* NaLuO$_2$ (#15): G0W0 from r²SCAN (with r²SCAN's spin-orbit coupling added) computed smallest direct gap from G0W0 with spin-orbit coupling 6.27 eV, computed offset of the smallest direct gap above the band gap in G0W0 with SOC 0.00 eV
* Hf$_9$S (#187), compare: mixture: RPBE against the same mixture RPBE energy relative to the mixture of competing phases 23 meV atom⁻¹
* Mn$_2$ZrSe$_4$ (#65): DFT-r2SCAN theoretical density 5.37 g/cm³, formation energy with respect to competing phases 43 meV atom⁻¹, cohesive energy 4.35 eV per atom
* K$_2$Co$_4$As$_2$Cl (#65): r²SCAN+rVV10 ΔE$_f$ -0.61 eV per atom
* SrZn$_2$ (#131), NM calculation: DFT-r2SCAN ΔE$_f$ -0.25 eV per atom
* digallium pentatelluride (#87): DFT-r2SCAN theoretical density 5.62 g/cm³, formation energy with respect to competing phases -10 meV atom⁻¹, cohesive energy 2.73 eV per atom [experimental value: density = 5.85 g/cm³ (tetragonal, single crystal, directly measured density)]
* Bi3ThO4F5 (P21/m), compare: mixture: RPBE volume V from the Hammer–Hansen–Nørskov functional (RPBE) 17.17 Å³/atom, energy of formation E$_f$ at the RPBE level -2.336 eV per atom
* BaAuBi (#216): r²SCAN+rVV10 magnetization M 0.00 μB/atom